Crystal  Space group  System  Functional  Remark  Defect formation energy [eV]
HfTi4S10  P-3m1  neutral Ti vacancy (site 1 of 2), 45-atom cell, from the pure elements  rVV10  -  5.60
MoRuIrO6  No. 156  Va_Ru^{×}, 36-site supercell, all Δμ = 0 relative to the elemental phases  r²SCAN  -  2.15
Sc6ZnIn  No. 123  B_i^{×}, 32-site supercell, all Δμ = 0 relative to the elemental phases  GAM  doubtful: it includes the strain energy of another functional's geometry  1.96
ordered InSbSe0.5Te2.5  No. 8  In_i^{×}, 30-site supercell, all Δμ = 0 relative to the elemental phases  rVV10  -  0.70
MgZn2S3  No. 119  Cu_i^{×}, 30-site supercell, all Δμ = 0 relative to the elemental phases  PBEsol+D3(BJ)  doubtful: it includes the strain energy of another functional's geometry  2.60
Ca2Au3Ga4Al  No. 115  O_i^{×}, 30-site supercell, all Δμ = 0 relative to the elemental phases  BEEF-vdW  doubtful: it includes the strain energy of another functional's geometry  -3.06
Hf2SnS6  -  neutral S vacancy in a sheet, 36-atom cell, from the pure elements  PET-OMat-S (machine-learned potential)  -  1.25
ordered Sn0.75Ge0.25O2  No. 8  Va_Sn^{×} (site 2 of 3), 36-site supercell, all Δμ = 0 relative to the elemental phases  HSE  doubtful: it includes the strain energy of another functional's geometry  11.94
TaMnIrRh  I-4m2  neutral Mn vacancy, 32-atom cell, from the pure elements  r²SCAN  doubtful: it includes the strain energy of another functional's geometry  1.51
La2Cu3GaGe4  No. 115  Cu_Ge^{×} (site 1 of 3), 30-site supercell, all Δμ = 0 relative to the elemental phases  GGA-PBEsol  -  0.72
K2ZnTe2  C2/c  neutral K interstitial, 30-atom cell, from the pure elements  GGA-PBEsol  -  0.98
ordered In0.75Ga0.125Al0.125N  No. 6  Va_N^{×} (site 8 of 8), 32-site supercell, all Δμ = 0 relative to the elemental phases  r²SCAN  -  1.77
Pd5Cu2Sb  No. 69  Sb_Cu^{×} (site 1 of 2), 32-site supercell, all Δμ = 0 relative to the elemental phases  OFR2  doubtful: it includes the strain energy of another functional's geometry  -0.87
TaRhCu2  No. 119  Rh_Cu^{×} (site 1 of 2), 36-site supercell, all Δμ = 0 relative to the elemental phases  HSE  doubtful: it includes the strain energy of another functional's geometry  -1.52
Ir2AuZn4  No. 65  Va_Ir^{×}, 28-site supercell, all Δμ = 0 relative to the elemental phases  DFT-LDA  doubtful: it includes the strain energy of another functional's geometry  2.36
Sr3SbBr3  No. 221  Va_Sb^{×}, 28-site supercell, all Δμ = 0 relative to the elemental phases  vdW-DF-cx  -  4.63
Ga3Al4P2As5  R3m  neutral As-on-Ga antisite (site 3 of 3), 56-atom cell, from the pure elements  HSE  doubtful: it includes the strain energy of another functional's geometry  2.56
FePt3  No. 194  H_i^{×}, supercell size: 24 atoms, chemical potential limit: Pt-rich  PET-OMat-S (machine-learned potential)  -  0.48
Ca2GaAl2  C2/m  neutral Al vacancy (4-fold site), 30-atom cell, from the pure elements  SevenNet-0 (machine-learned potential)  -  0.79
ordered HgSn0.5Ge0.5As2  No. 82  Hg_As^{×}, 32-site supercell, all Δμ = 0 relative to the elemental phases  TPSS  doubtful: it includes the strain energy of another functional's geometry  0.97
MgHf4N5  I4/m  neutral H interstitial, 30-atom cell, from the pure elements  r²SCAN  -  1.59
BaAgIn6  No. 123  Va_Ba^{×}, 32-site supercell, all Δμ = 0 relative to the elemental phases  PBEsol+D3(BJ)  doubtful: it includes the strain energy of another functional's geometry  3.73
CaMgIn  No. 62  Ca_Mg^{×}, 24-site supercell, all Δμ = 0 relative to the elemental phases  SevenNet-l3i5 (machine-learned potential)  -  0.15
Ta2WRu9  P4/mmm  neutral Ta-on-W antisite, 48-atom cell, from the pure elements  GAM  doubtful: it includes the strain energy of another functional's geometry  -0.57
MnRh5  No. 123  Va_Rh^{×} (site 2 of 3), supercell size: 48 atoms, chemical potential limit: Mn-rich  GGA-PBEsol  -  1.95
MnGa2O4  I-4  neutral Mn vacancy, 35-atom cell, from the pure elements  HSE  doubtful: it includes the strain energy of another functional's geometry  5.46
Ni2CuAl3  No. 11  Cu_Ni^{×} (site 2 of 2), 24-site supercell, all Δμ = 0 relative to the elemental phases  AM05  doubtful: it includes the strain energy of another functional's geometry  0.95
CuIn5Se8  No. 5  Va_Se^{×} (site 3 of 4), 28-site supercell, all Δμ = 0 relative to the elemental phases  r²SCAN  doubtful: it includes the strain energy of another functional's geometry  1.59
Ga5AlN5P  Cm  neutral N vacancy (site 3 of 5), 36-atom cell, from the pure elements  r²SCAN  -  2.74
Hf3Cu6Ga5  No. 12  Va_Cu^{×} (6-fold site), 28-site supercell, all Δμ = 0 relative to the elemental phases  GGA-PBEsol  -  0.89
YScN2  No. 47  Va_N^{×} (next to 2 Sc and 4 Y), 24-site supercell, all Δμ = 0 relative to the elemental phases  DFT-LDA  doubtful: it includes the strain energy of another functional's geometry  4.26
NiAuIn4  No. 123  Va_In^{×}, 24-site supercell, all Δμ = 0 relative to the elemental phases  GGA-PBEsol  doubtful  1.44